Computed values

With LAK on r²SCAN geometries, we obtain for an O atom (bonded to 1 In and 3 Zn; 3.16 Å from the defect) at interstitial H (charge -1; as H on metal; nearest metals Zn at 1.6 Å, Zn at 1.7 Å, In at 2.9 Å, In at 3.1 Å and Zn at 3.3 Å) in amorphous phase of In-Ga-Zn-O with 2:1:3 cation stoichiometry (remark: such values missed their lab check; a learned potential made the glass; usually not the lowest form at this charge) a quadrupole coupling C_Q of ¹⁷O of -1.46 MHz.
Calculations on SiBr4 on unpassivated NiSi(010) in Pnma notation (short axis = b) (coverage 0.89 × 10¹⁴ cm⁻², molecular state) with rev-vdW-DF2 (remark: may include a relaxation of the slab itself; the thin slab distorts; the surface is metastable, as it has a lower form; at best metastable, as a reacted form is lower in r2SCAN+rVV10) yield a shortest bond from adsorbate Br to surface Ni of 2.60 Å.
Calculations on the band of the Si-H stretch of SiH bonded to Ge and two Si (one mode per cell) at the reacting site after the step SiH2Cl2(g) → SiHCl2* + H* (at the two atoms of one dimer (bare Si and bare Ge)) on bare Si(001)-2×1 (cell area 2.4 nm²) with rev-vdW-DF2 (remark: the product may have lower forms) yield a harmonic wavenumber of 2085 cm-1.
With r²SCAN on r²SCAN+rVV10 geometries, we obtain for an O atom (in C2H3O; bonded to C, and to Ru of the surface) of reacted MeCHO (split into C2H3O (on Ru) and H (on Ru)) on bare Ru(0001) (coverage 0.99 per nm²) (remark: other products may be lower) a Bader charge of O (ground state) of -1.11 e, a Bader charge of O (with the core hole, counting its charge) of -0.75 e and an adsorbate's gain of Bader electrons with the core hole (which overstates the charge transfer) of 0.81.
Calculations on the gas-phase reaction InH2F → InH2 + F with a collision-limit estimate on ωB97M(2)//PBE0-D3(BJ) (remark: not checked against measurements) yield a log10 of an upper bound on the high-pressure rate constant in s⁻¹ (200 °C) of -38.2, a log10 of an upper bound on the high-pressure rate constant in s⁻¹ (300 °C) of -28.7 and a log10 of an upper bound on the high-pressure rate constant in s⁻¹ (400 °C) of -22.0.
Calculations on a C atom (in a molecule with no bond to the surface; bonded to O and 2 C; one of 2 alike) of intact adsorbed hexafluoroacetylacetone (enol) on amorphous SiO2 with 4.1 OH groups/nm² (coverage = 0.69/nm2) with r²SCAN ΔSCF on r²SCAN+rVV10 geometries (remark: not checked against measurements; one small patch, and a learned potential made the glass; the surface is metastable, as it has a lower form) yield a core-level C 1s binding-energy shift (relative to C bonded to O and 2 C in gaseous Hhfac, 1.31, 1.36 and 1.52 Å from its heavy neighbours) of -0.60 eV, an initial-state part of the C 1s shift (relative to C bonded to O and 2 C in gaseous Hhfac, 1.31, 1.36 and 1.52 Å from its heavy neighbours) of 0.13 eV and a final-state (screening) part of the C 1s shift (relative to C bonded to O and 2 C in gaseous Hhfac, 1.31, 1.36 and 1.52 Å from its heavy neighbours) of -0.73 eV.
Calculations on Mg on Al's site in zinc-blende AlP in F-43m with r2SCAN meta-GGA yield a Bader charge of the Mg atom (defect charge -1) of 1.61 e.
With r²SCAN + Landauer transport, we obtain for the Σ25 (710)[001] symmetric tilt grain boundary in rock-salt TiN (remark: this method missed its lab check on pure metals' clean boundaries; may not be converged) a specific resistance of 1.64 fΩ m², a mean electron reflection probability of 65.2 % and a Landauer conductance per area of 0.3987 ×10¹⁵ S/m².